Computed values

O-deficient site (V_O) with added H close to the a-La2O3/a-SiO2 interface (6.0 Å into the amorphous SiO2 from interface 1) was studied in HISS (remark: one site in one model; shallow levels aren't counted; the passivant doesn't stay bonded at the defect; includes a wider rearrangement of the stack; its depth differs with its charge), where its stable charge with the Fermi level at the VBM of amorphous La2O3 equals 3 e and its stable charge with the Fermi level at the CBM of amorphous La2O3 equals -1 e.